{"compound": "bare Si(100), with buckled dimers (p(2×2))", "system": "Si atom (in C3H9Si; bonded to 3 C, and to Si of the surface) of the adsorbed product of the step SiMe3Cl → SiMe3* + Cl*, coverage 0.85 per nm²", "method": "r2SCAN ΔSCF on r2SCAN+rVV10 geometries", "remark": "its lab check passed, but had no case like this; the product may have lower forms", "BE(Si 2p3/2) relative to E_vac of the surface prior to adsorption (single-line experimental calibration) [eV]": 104.82, "Si 2p3/2 CLS relative to the substrate component [eV]": 0.58, "initial-state component of the Si 2p3/2 binding energy shift with respect to the substrate line [eV]": -0.50, "core-hole screening contribution to the Si 2p3/2 BE shift relative to the substrate signal [eV]": 1.08}